Formula & Symmetry & Functional & Result \\
\hline
Nb6RhAl & Pm-3, No. 200 & r2SCAN & number of electrons in occupied 4d states per Nb atom 4.2; barycentre of the filled part of the Nb 4d band referenced to the Fermi energy -2.20 eV; number of electrons in occupied 4d states per Rh atom 8.1; barycentre of the filled part of the Rh 4d band referenced to the Fermi energy -3.37 eV; number of electrons in occupied 3p states per Al atom 2.2; barycentre of the filled part of the Al 3p band referenced to the Fermi energy -2.85 eV \\
Gd10S19 & P42/n, No. 86 & r2SCAN & electron effective mass 0.44 mₑ \\
YAl3Ge3 & R-3 & HSE06 & calculated energy band gap 0.0 eV \\
Y4SbTe2Se & P2/m, No. 10 & r2SCAN+rVV10 & mean Bader atomic volume of yttrium 16.9 Å^3; mean Bader atomic volume of antimony 40.3 Å^3; mean Bader atomic volume of tellurium 40.8 Å^3; mean Bader atomic volume of selenium 32.9 Å^3 \\